Calculated properties

* gas-phase dissociative ionization e⁻ + MgCp2(NH3) → MgCp2⁺ + NH3 + 2 e⁻: B2GP-PLYP-D3(BJ)//ωB97X-D3(BJ) (remark: not checked against measurements) thermochemical threshold energy at 0 K 8.36 eV
* gas-phase dissociative ionization e⁻ + GeH3(NEt2) → GeH3 + NEt2⁺ (rearranged) + 2 e⁻: CCSD(T)//ωB97X-D3(BJ) (remark: not checked against measurements) thermochemical threshold energy at 0 K 8.15 eV
* gas-phase dissociative electron attachment e⁻ + PdCp2 → PdCp + Cp⁻: B2GP-PLYP-D3(BJ)//ωB97X-D3(BJ) (remark: not checked against measurements; a ground state's spin is unsure; a structure keeps a stray imaginary mode) thermochemical threshold energy at 0 K 0.83 eV
* gas-phase dissociative electron attachment e⁻ + La(OH)(OEt)2 → La(OEt)2 + OH⁻: ωB97M-V//ωB97X-D3(BJ) (remark: not checked against measurements) thermochemical threshold energy at 0 K 3.52 eV
* the gas-phase ion-pair formation e⁻ + Sc(OH)(OEt)2 → Sc(OH)(OEt)⁺ + OEt⁻ + e⁻: B2GP-PLYP-D3(BJ)//ωB97X-D3(BJ) (remark: not checked against measurements) thermochemical threshold energy at 0 K 9.13 eV
* the gas-phase dissociative ionization e⁻ + Zr(NHMe)(NMe2)3 → Zr(NHMe)(NMe2)2 + NMe2⁺ (rearranged) + 2 e⁻: ωB97M-V//ωB97X-D3(BJ) (remark: not checked against measurements) thermochemical threshold energy at 0 K 9.51 eV
* gas-phase dissociative ionization e⁻ + Sc(allyl)3 → Sc(allyl)2 + allyl⁺ + 2 e⁻: PBE0-D3(BJ)//ωB97X-D3(BJ) (remark: not checked against measurements) thermochemical threshold energy at 0 K 11.00 eV
* ionizing electron–NbF4(NCO) collision producing NbF4 + NCO⁺ + 2e in the gas phase: CCSD(T)//ωB97X-D3(BJ) (remark: not checked against measurements) thermochemical threshold energy at 0 K 15.55 eV